F_i in a-In-Ga-Zn-O (In:Ga:Zn = 10:1:1) (mean across sites) was studied in DD-PBE0 (remark: a learned potential made the glass; not checked against measurements; a lower hop is often missed; one hop doesn't show how mobile it is; the sites that gave a value needn't be typical), where its minimum single-hop activation energy for F migration, q = -1 equals 1.16 eV.
H_O (one H on an O site) in amorphous Al-Sn-Zn oxide with Al:Sn:Zn = 1:2:4 (mean across sites) was studied in HSE (remark: a learned potential made the glass; not checked against measurements), where its lowest saddle-point energy relative to the metal-bound H state for a single hop to a hydroxyl, q = +1 equals 1.27 eV and its minimum single-hop migration barrier of H among metal sites, q = +1 equals 1.61 eV.
Within r²SCAN, interstitial O2 in a-InGaZnO with In:Ga:Zn = 2:1:2 (mean over near-void sites) (remark: a learned potential made the glass; not checked against measurements; it may sooner change its charge at most sites; a lower hop is often missed; one hop doesn't show how mobile it is; the sites that gave a value needn't be typical) is found to have a barrier height of the easiest single hop of O2 to a new site, charge state 0 of 1.21 eV.
Within HSE, V_O in amorphous In-Sn-Zn-O (In:Sn:Zn = 3:1:2 at. ratio) (O coordination 2 In + 2 Zn, mean of 5 sites) (remark: a learned potential made the glass; not checked against measurements) is found to have a lowest one-hop vacancy diffusion barrier, q = +2 of 0.77 eV.
a substitutional fluorine impurity (F_O) in an amorphous oxide of In and Zn in the atomic ratio 1:5 (mean across sites) was studied in HSE (remark: a learned potential made the glass; not checked against measurements; a lower hop is often missed; one hop doesn't show how mobile it is; the sites that gave a value needn't be typical), where its minimum single-hop activation energy for F migration, q = +1 equals 1.61 eV.